At the hybrid DFT (HSE06) level, the Mg_Al–Ge_Al pair in alpha-Al₂O₃ [R3̄c, No. 167] (charge -1, spin 1/2, about C3 symmetry, nucleus: O with 4 Al at 1.83 to 2.00 Å, 4.22 Å from the atom with the most spin, mean of 3 alike) (remark: this charge is never the stable one) shows a ¹⁷O principal hyperfine coupling constant (smallest in magnitude) of -5.46 MHz, an intermediate-magnitude principal value of the ¹⁷O hyperfine tensor of -5.55 MHz, a ¹⁷O HFC principal value Aii (greatest in magnitude) of -7.93 MHz and a core-polarization contribution to the ¹⁷O isotropic hyperfine coupling constant of 0.46 MHz. At the r²SCAN+rVV10 on r²SCAN geometries level, Si-rich a-SiN:H (13% H) containing one added Ni atom (charge q = +2, EF − E_VBM = Eg/2, mean of the per-cell minimum-energy sites) (remark: not checked against measurements; the glass is a bond-switching model; the glass settled further in some cells) shows an insertion energy relative to bulk Ni of 3.06 eV and a dissolution energy with respect to a free Ni atom of -1.79 eV. According to r²SCAN+rVV10//rev-vdW-DF2, the reaction RhCl(CO)2* + Al* → Rh(CO)2* + AlCl* on Rh(211) precovered with 5.6 Al per nm² (1.07 nm² cell) (remark: the same calculation in rev-vdW-DF2 missed its lab check on clean surfaces' barriers; the slab's lower magnetic state isn't used) has a ΔEa,app (covered − clean), with gas-phase reference states of 0.78 eV. According to harmonic transition-state theory on optB88-vdW//rev-vdW-DF2, the reaction AlH(hfac)* → Al(hfac)* + H* on Ir(111) (hfac: hexafluoroacetylacetonate) (remark: the same calculation in rev-vdW-DF2 missed its lab check on barriers; a bond is so stretched that an adsorbate may be little more than its pieces; no saddle was found on the path) has a 200 °C forward rate constant, log10(k/s⁻¹) of 11.8, a 300 °C forward rate constant, log10(k/s⁻¹) of 12.1 and a 400 °C forward rate constant, log10(k/s⁻¹) of 12.4. At the r²SCAN+rVV10 level, the band of the Mo-O stretch of OH bonded to Mo (mixed with the motion of the slab's own bonds; one mode per cell) at the reacting site after the step O-MoCl4* + H2O → O-MoCl3(OH)* + HCl (earlier: MoCl5 binds at O-H and loses Cl as HCl) on α-cristobalite SiO2(101) with 4.9 single silanols per nm² (1.6 nm² cell) (remark: the product may have lower forms; less sure, as it couples to atoms that were held) shows a contribution of the assigned motion to the band of 73 %. At the DD-PBE0 on HSE06 geometries level, the Oᵢ–Zr_In pair in bixbyite In₂O₃ [Ia3̄, No. 206] (defect charge 0, S = 1/2, In position (6 × O, d_avg = 2.19 Å), ~C1 point symmetry) (remark: this charge is never the stable one) shows a total spin-up minus spin-down population of the In atoms of -0.01 electrons, a total spin-up minus spin-down population of the O atoms of 1.03 electrons and a total spin-up minus spin-down population of the Zr atoms of -0.02 electrons. According to r²SCAN+rVV10//rev-vdW-DF2, NH* + O* ⟶ OH* + N* over the Si termination of HfSi(210) (axes b < c < a) (remark: not checked against measurements) has a reaction energy relative to isolated adsorbed species, without coadsorbate interactions of 1.20 eV. At the RPBE//rev-vdW-DF2 level, Si2Cl6 adsorbed on Si-terminated Mo3Si(110) precovered with 14.8 F per nm² (1.35 nm² cell) (remark: the same calculation in rev-vdW-DF2 missed its lab check on clean surfaces; the surface itself rearranges; the layer rearranges into a lower form than its reference; may include a further rebuilding of the surface) shows an adsorption energy (negative values indicate binding) of 0.23 eV. According to ωB97M-V//ωB97X-D3(BJ), the gas-phase reaction WO(NH₂)₃Cl + NH₃ → WO(NH₂)₄ + HCl (remark: this method missed its lab check on transition metals' reaction enthalpies) has a heat of reaction ΔH at 298 K of 99.5 kJ mol⁻¹, a molar Gibbs energy change on reaction at 100 °C and a pressure of 1 bar of 99.3 kJ mol⁻¹, a molar Gibbs energy change on reaction at 200 °C and a pressure of 1 bar of 99.0 kJ mol⁻¹, a molar Gibbs energy change on reaction at 300 °C and a pressure of 1 bar of 98.5 kJ mol⁻¹ and a molar Gibbs energy change on reaction at 400 °C and a pressure of 1 bar of 97.8 kJ mol⁻¹. According to DFT (r2SCAN), an O atom (bonded to 2 Ga and 1 Zn; 3.00 Å from the defect) (the lower in coupling of 2 such) at an O vacancy holding one H (charge +1; as H on metal; the missing O was bonded to 1 In, 2 Ga and 1 Zn; nearest metals Ga at 1.8 Å, In at 2.3 Å, Ga at 2.8 Å, Zn at 2.9 Å and Zn at 3.2 Å) in a-In–Ga–Zn–O with cation ratio In:Ga:Zn = 1:4:1 (remark: such values missed their lab check; a learned potential made the glass) has a ¹⁷O quadrupole coupling constant (C_Q) of 4.96 MHz and an EFG asymmetry parameter η of 0.29. According to ωB97X-D3(BJ), the transition state of the gas-phase ligand exchange MoH2(EtCp)2 + Al(CH3)3 → MoH(EtCp)2(CH3) + AlH(CH3)2 (singlet path) has a length of the forming Al–H bond of 1.62 Å and a MBO(Al···H) for the bond being formed of 0.67. At the HSE06 on r²SCAN geometries (VASP) level, Se substituting for Si at an intrinsic stacking fault (ISF) on (111) in SiC [F4̄3m, No. 216] (net charge 0 e) (remark: not checked against measurements; the charge may not stay on the guest; a lower structure may be missing) shows an E_seg at the site nearest the fault plane, negative for binding of -0.085 eV. At the DFT (r2SCAN) level, the O_N–N_B pair in h-BN [P6₃/mmc, No. 194] (at the experimental lattice parameters, charge state -1) (remark: such values missed their lab check) shows a N 1s EB(defective) − EB(pristine) in the initial-state picture for an atom 1.2 Å from the defect centre of -1.51 eV, an initial-state N 1s core-level shift (CLS) in binding energy vs. pristine bulk, mean over 2 atoms 1.9 Å from the defect centre of -0.64 eV, a N 1s EB(defective) − EB(pristine) in the initial-state picture for an atom 2.5 Å from the defect centre of -0.72 eV, a N 1s EB(defective) − EB(pristine) in the initial-state picture for an atom 2.6 Å from the defect centre of -0.74 eV, an initial-state N 1s core-level shift (CLS) in binding energy vs. pristine bulk, mean over 2 atoms 3.2 Å from the defect centre of -0.78 eV and a N 1s EB(defective) − EB(pristine) in the initial-state picture for an atom 3.5 Å from the defect centre of -1.07 eV. According to r²SCAN on r²SCAN+rVV10 geometries, a Cl atom (bonded to Cl, and to Si of the surface) of intact adsorbed Cl2 on bare β-Si3N4(0001) (coverage 0.67 per nm²) (remark: the surface is metastable, as it has a lower form; at best metastable, as a reacted form is lower) has a ground-state QTAIM charge of Cl of -0.08 e. At the r²SCAN+rVV10 on r²SCAN geometries level, the recoil ejection of HCl from the surface of monoclinic HfO₂(1̄11), OH-terminated with 2.3 terminal and 2.3 bridging groups per nm², to which 6.1 HCl per nm² were added (HCl kicked as a whole along the outward surface normal, no covalent bonds to the surface, Cl outermost, 1.31 nm² cell, 0 K) (remark: not checked against measurements) shows an unrelaxed removal energy of neutral HCl (all atoms fixed) of 0.52 eV. According to DFT (r2SCAN), a Ga vacancy near the interface of SiO₂ on the polar faces of GaN (3.9 Å into the GaN from interface 2, the N face, (000-1), of GaN against SiO2, at a site bonded to 4 N, Fermi level at the VBM of GaN, against α-Ga) (remark: one site in one model; the defect moves or rebonds away from this site; not checked against measurements) has a defect formation energy in charge state +1 of 7.30 eV. According to r²SCAN+rVV10, the reaction CH3* → CH3(g) (desorption of a radical) at a surface C atom on otherwise H-terminated diamond (110) surface (neighbouring C capped by H, 1.07 nm² simulation cell) (remark: not checked against measurements) has a desorption energy of 2.69 eV. According to RPBE//rev-vdW-DF2, adsorbed SiH₂I₂ on tetragonal WSi₂(112) (Si termination, 18.5 W/nm² preadsorbed) (slab area 1.24 × 10⁻¹⁴ cm² per cell) (remark: the same calculation in rev-vdW-DF2 missed its lab check on clean surfaces; an adsorbed state may be short-lived; it may split as it lands; the layer is metastable) has an adsorption energy (negative values indicate binding) of -1.18 eV. According to RPBE + harmonic transition-state theory on rescaled r²SCAN geometries and vibrations, interstitial phosphorus (Pᵢ) diffusion in Ta₂N [P3̄1m, No. 162] (P on the N site with that N atom displaced, slowest direction, along [001]) (remark: not checked against measurements; the lowest interstitial has a host atom off its site, which may take a high barrier to reach; in the undisturbed crystal it would dissolve less, bind to vacancies more strongly and perhaps move faster; one saddle of the network is mostly a move of host atoms, with an assumed prefactor; reaching this path from the most stable site may cost more) has a log₁₀[D(100 °C)/(m² s⁻¹)] of -47.2, a log₁₀[D(400 °C)/(m² s⁻¹)] of -29.0, a log₁₀[D(800 °C)/(m² s⁻¹)] of -20.6, an Arrhenius activation energy Ea of diffusion at 400 °C of 3.02 eV and a log₁₀[D₀/(m² s⁻¹)] at 400 °C of -6.4. At the DFT (r2SCAN) level, Li migration by the vacancy mechanism in IrAl [Pm-3m] (on Al's site, paired with a vacancy of Al) (remark: not checked against measurements; the ideal crystal is unstable in this method; may not be converged with the cell's size) shows a vacancy–solute binding energy, positive for attraction of -0.35 eV. At the RPBE level, LiF [Fm3̄m, No. 225] ((001)[110] shear loading, all other σij = 0) (remark: not checked against measurements) shows an engineering shear strain at peak shear stress of 17.5 %. According to rev-vdW-DF2, CH₃ on Al/Rh-terminated RhAl(110) with 5.9 preadsorbed P atoms/nm² (slab area 1.01 × 10⁻¹⁴ cm² per cell) (remark: this method missed its lab check on clean surfaces) has an adsorption energy (negative values indicate binding) of -2.58 eV and a coverage-induced change in adsorption energy from the clean surface (positive if weaker) of -0.65 eV. According to DFT (r2SCAN), VAl₃ (101) [I4/mmm, No. 139] (D0_22 structure, 17.0 Å slab relaxed in a 1×1 surface cell, cleaved between planes 0.85 Å apart, Al-terminated on both sides, one face, V atom 0.98 Å below the top atom) (remark: r2SCAN probably overstates the clean faces' magnetism) has a vertical shift from the bulk lattice site (positive towards the vacuum) of 0.00 Å, an in-plane displacement from the bulk position of 0.03 Å, a net Bader charge of 0.18 e, a shortest V-Al interatomic distance of 2.63 Å and an on-site magnetic moment m of 1.89 Bohr magnetons. At the RPBE on r²SCAN+rVV10 geometries level, single Ga atom on free-standing ML 1T-ZrS₂ with a top-bottom S vacancy pair at the shortest possible separation (remark: the same calculation in r2SCAN+rVV10 missed its lab check; may not be converged; the empty opening is metastable) shows a ΔETS for atom permeation, referenced to the gas-phase atom of -1.00 eV and an energy of the penetration transition state referenced to the adatom on the pristine sheet of 1.07 eV.